LiNbO2 [P63/mmc] by the study of doping limits (r2SCAN+rVV10, against HSE06's band edges) → depth of the n-type pinning level below the bottom of the conduction band 0.39 eV